First-principles data

Calculations on NiAl3 (Cmmm) with PBE yield a density of states N(E) averaged over approximately E_F ± 0.4 eV of 0.408 states/eV per atom.

Calculations on vanadium at the hafnium position in a sheet of HfSe2 (on 1 of 12 sublattice sites) with PBEsol yield an electron work function of 5.36 eV.

With B3LYP, we obtain for a neutral Ge vacancy (site 1 of 3) in Sn5SiGe6 (P31m) (36-atom cell) (remark: doubtful) a total spin moment per cell of 0.000 Bohr magnetons.

Calculations on the point defect V(Be)^{0} (site 1 of 2) in ordered BeZn0.5Cd0.5O2 (Pm, #6) (32 atoms/cell) with PBEsol yield a total spin moment per cell of 2 Bohr magnetons and a maximum site-projected spin moment of 0.434 Bohr magnetons.

With AM05, we obtain for the (010) facet of ZrO2 (Pnma, #62) (3.4 Å thick film) (remark: doubtful: it includes the strain energy of another functional's geometry) a surface energy per unit area of 0.95 J/m2. Experiment gives ZrO2 (phase not stated) a mean surface energy of 0.6 J/m².

Calculations on the (100) surface of Ga2AlAsSb2 (Imm2) (8.6 Å film) with PBE yield a computed energy gap of 0.53 eV.

Calculations on the (010) facet of TaHfSi (Amm2, #38) (7.1 Å thick film) with PBEsol yield an electron work function of 4.56 eV.

With PBEsol, we obtain for the (110) facet of In4Cu (Ccce, #68) (5.5 Å thick film) an electron work function of 4.21 eV.